r2SCAN meta-GGA gives Ca4Bi6O13 (Amm2) (remark: signs depend on the cell's orientation) a Pockels coefficient (r51) of -5.80 pm/V, a Pockels coefficient (r23) of -1.16 pm/V, a Pockels coefficient (r33) of -1.09 pm/V, a Pockels coefficient (r42) of 0.88 pm/V and a Pockels coefficient (r13) of -0.21 pm/V.
r2SCAN+rVV10 gives SmSI (R-3m) (calculated at 600 K) a median free path (heat carriers) of 9.5 nm, a median speed (heat carriers) of 1.5 km/s and a median lifetime (heat carriers) of 5.7 ps.
HSE06 + spin-orbit coupling gives K5Te3 (I4/m) a undoped conductivity over relaxation time (600 K) of 0.045 ×10¹⁸ per Ω m s and a undoped conductivity over relaxation time (900 K) of 0.67 ×10¹⁸ per Ω m s.
r2SCAN+rVV10 gives PtS2 (R-3m) (calculated at 600 K) a frequency below which heat is carried in 100 nm grains (50%) of 95 cm-1 and a frequency below which heat is carried in 100 nm grains (90%) of 151 cm-1.